| formula | system | functional | remark | Δ‡G at 25 °C (greatest increase from the reactants or any preceding local minimum) [kJ/mol] |
|---|---|---|---|---|
| the aqueous cleavage of the Si-O bond of Si(OH)3-OSi(OH)3 (a cluster model of SiO2) by acid hydrolysis with H3O⁺ | 6 further explicit waters, etchant at 1 mol/L, an alternative to the lowest path found, associative path | LC-ωPBE-D3(BJ)/SMD//B3LYP-D4 | this method missed its lab check; probably too high, as the hydronium must stay beside the bond | 83.7 |